Compound; Symmetry; System; Theory; Lattice mismatch strain with the AlN(0001) substrate at the best simple match [%]; Epitaxial strain on AlN(0001) at the optimal symmetry-conserving lattice match [%]; Epitaxial strain on AlN(0001) (best simple symmetry-preserving lattice match) [%]; Minimal coincident interface area (MCIA) with AlN(0001) at 2% tolerance [Å²]
HfWC2; P63/mmc, hexagonal; substrate: AlN(0001); revTPSS; 0.1; 0.1; 0.1; 8